Hg₂PbTe₃ (P3̄m1, no. 164), pressure: 2 GPa by SevenNet-l3i5 (machine-learned potential) → volume 29.8 Å³ per atom
CaPS₃ (R3̄, no. 148) by B1WC → calculated smallest direct gap 3.932 eV
Sn₂Mn₂Lu (I4/mmm, no. 139) by PBEsol+DMFT (remark: not the ground state) → largest lasting moment of a d shell in the paramagnet 2.949 μB, largest instantaneous moment of a d shell 3.244 μB
GaRh₆Ti (P4/mmm, no. 123) by PET-OMat-S (machine-learned potential) → bulk modulus 211 GPa
ZnCu₂Br₂I₂ (P1, no. 1) by DFT-HSE06 → calculated band gap 2.89 eV
BiScSe₃ (P1̄, no. 2) by DFT-PBEsol → calculated band gap 1.10 eV
In2B3N3P2 (R3m) by rev-vdW-DF2 → density of states within about 0.2 eV of the Fermi level 0.183 states/eV per atom
Sn₆Cu₄AuCo (P3̄m1, no. 164) by MACE-MPA-0 (machine-learned potential) → bulk modulus 77 GPa